First-principles data

[harmonic transition-state theory on r2SCAN+rVV10//rev-vdW-DF2] reaction Hhfac* → hfac* + H* on Cu(111), Hhfac: hexafluoroacetylacetone (enol), hfac: hexafluoroacetylacetonate (remark: the same calculation in rev-vdW-DF2 missed its lab check on barriers): log10 of the forward rate constant in s⁻¹ at 200 °C = 8.3, log10 of the forward rate constant in s⁻¹ at 300 °C = 9.2, log10 of the forward rate constant in s⁻¹ at 400 °C = 9.8, log10 of the reverse rate coefficient in s⁻¹ per surface site at 300 °C, for unit coverages of the reacting species = 3.5, base-10 logarithm of the reactive sticking coefficient at 300 °C = -2.6
[PBEsol on rescaled r2SCAN geometries] IrAl (Pm-3m), free-standing 0.44 nm diameter [111] nanowire, 6 atoms per repeat, as Al3Ir3 (remark: not checked against measurements): energy ΔE above the bulk crystalline phase (T = 0 K) = 2.103 eV per atom, surface excess energy based on nominal area at 0 K = 2.80 J/m^2
[HSE] N_O defect in a-In-Zn-O (In/Zn = 1/2), at an O site originally bonded to Zn at 1.92 Å, Zn at 1.99 Å, Zn at 2.06 Å, In at 2.28 Å (remark: a learned potential made the glass; not checked against measurements, and a related check on crystals missed; a single hole may be bound too weakly; one site in one model): donor ionization energy (+1/0) = 0.01 eV, acceptor level (0/-1) below Ec = 0.38 eV, donor level (+1/0) above Ev = 2.04 eV, acceptor ionization energy (0/-1) = 1.67 eV
[ωB97M-V/C-PCM//B3LYP-D4] the aqueous oxidation of the Si-H bond of Si(SiH3)(CH3)(OH)-H (a cluster model of silicon with carbon) by HO2⁻, 3 further explicit waters, etchant at 1 mol/L, multistep oxidation (remark: this method missed its lab check; the change with temperature is unreliable): log10 k (Eyring, per bond, k in s⁻¹, 80 °C, 1 M etchant) = 3.7
[transition-state theory on r2SCAN+rVV10 (no better than guessing on published processes)] clean Mo(110) vs. methylated amorphous SiO₂ as a proxy for SiOCH, with Si-CH₃ and OH densities of 2.8 and 1.4 nm⁻², initial uptake of MoCl5 after the inhibitor bis(dimethylamino)dimethylsilane (100 Pa; a full layer wherever it stays), precursor at 10 Pa (remark: this method missed its lab check on sticking probabilities; first steps on ideal surfaces, not a film's selectivity; one patch of a glass that a learned potential made; the slab may have a lower form; this approach missed its lab check on selectivity; uptake on Mo(110) is rough): log10 of the uptake rate ratio of Mo(110) to SiOCH at 250 °C = 19.4, log10 of the uptake rate ratio of Mo(110) to SiOCH at 400 °C = 16.2, log10 of the uptake rate ratio of Mo(110) to SiOCH at 550 °C = 14.1
[PBEsol ΔSCF on r2SCAN+rVV10 geometries] clean (110)-oriented RuAl surface, surface Ru atom (bonded to 6 Al and 4 Ru, and to C of the adsorbate; 0.1 Å above the adsorbate-free surface's top heavy atom; one of 2 alike) beside intact adsorbed CH2, coverage 1.00 per nm² (remark: its lab check passed, but had no case like this; its calibration, in a metal, may not carry over): Ru 3d5/2 core-electron binding energy (CEBE) from EF on a scale anchored to one measured line = 278.95 eV
[HSE06 ΔSCF on r2SCAN geometries] non-crystalline Ga-Zn oxide of metal composition Ga:Zn = 1:2, O atom (of a hydroxyl; neighbours Ga at 1.97 Å (which has 4 O), Zn at 1.98 Å (4 O); H at 0.979 Å; 0.98 Å from the defect) at interstitial H (charge +1; as a hydroxyl; nearest metals Zn at 2.3 Å, Ga at 2.4 Å, Ga at 2.8 Å, Zn at 3.0 Å and Zn at 3.1 Å) (remark: a learned potential made the glass; includes a lasting rearrangement of the glass; without the cell's charged background, about 0.2 eV higher per unit of positive charge): O 1s binding energy relative to the average for oxygen in the defect-free film = 1.57 eV
[HSE] As DB (neighbors: 2 Ga, 1 Al) near the Al₂O₃/GaAs(001) interface (As-terminated GaAs), 1.0 Å into the GaAs from interface 2, the lower As-terminated (001) face of GaAs against Al2O3, total charge +1, reaction: among the atoms of As-H + H in a bond of the channel, a step that breaks As-Al and As-H and forms As-H and Ga-As (remark: one path at one site in one model; a more direct path may be much lower; not checked against measurements): forward energy barrier = 0.68 eV, backward barrier = 1.71 eV
[RPBE at r2SCAN's lattice] α-Al₂O₃, pair made of interstitial H and interstitial O, charge +1, C1 symmetry, local vibrational mode: the 2nd highest of 4, a bend or wag of H across its bond to O: harmonic wavenumber for a supercell of 80 lattice sites with single-k-point sampling = 1570 cm⁻¹
[ωB97X-D3(BJ)] gaseous SnH3(NEt2), name: (diethylamido)trihydridotin: E_ZPE = 4.360 eV
[optB88-vdW//rev-vdW-DF2] dissociation of adsorbed CH₃O into adsorbed CH₃ and O on Ru(10-11) (remark: not checked against measurements): energy of reaction with all species adsorbed separately = -0.86 eV
[LAK + Landauer transport] H at the Σ9 symmetric tilt GB in bcc Mo with boundary plane (221) and tilt axis [1-10], interstitial, 3.36 solute atoms per nm² (remark: the same calculation in r2SCAN missed its lab check on pure metals' clean boundaries; may not be converged): ΔγGB (specific resistance change from the clean GB) = 0.036 fΩ m², specific resistance = 0.980 fΩ m², mean electron reflectivity = 53.0 %, G/A (Landauer) = 0.5405 ×10¹⁵ S/m²
[optB88-vdW//rev-vdW-DF2] *WCl₅ → *WCl₄ + *Cl on t-WSi₂(112) (tetragonal phase, Si-terminated) (remark: the same calculation in rev-vdW-DF2 missed its lab check; a reactant or product has no intact minimum; further bonds break past the saddle): barrier height from the adsorbed reactant to the transition state = 0.08 eV, ETS − E(gas-phase reactant) = -2.80 eV
[transition-state theory on r2SCAN+rVV10] bare cubic TaN(100), distorted, butylphosphonic acid adsorbed, 1.54 nm² cell (remark: not checked against measurements; a structure isn't fully relaxed; the adsorbed molecule has all but reacted; the ideal slab's distortion is peculiar to this cell): Ea(molecular desorption, 250 °C) in the Arrhenius rate law = 2.69 eV, log10 of the pre-exponential factor for molecular desorption in s⁻¹ at 250 °C = 20.6, log10 of the rate constant for non-dissociative desorption in s⁻¹ at 150 °C = -11.5, log10 of the rate constant for non-dissociative desorption in s⁻¹ at 250 °C = -5.3, log10 of the rate constant for non-dissociative desorption in s⁻¹ at 350 °C = -1.2, log10 of the rate constant for non-dissociative desorption in s⁻¹ at 450 °C = 1.8
[r2SCAN-D4//ωB97X-D3(BJ)] gas-phase dissociative electron attachment e⁻ + Si(allyl)F3 → Si(allyl)F2 + F⁻ (remark: not checked against measurements): thermochemical threshold at 0 K = 3.26 eV
[r2SCAN+rVV10] gaseous (hexafluoroacetylacetonato)(vinyltrimethylsilane)copper (Cu(hfac)(vtms)), O atom (bonded to C and Cu; one of 2 alike), isolated molecule: d_O-C = 1.26 angstrom, d_O-Cu = 1.92 angstrom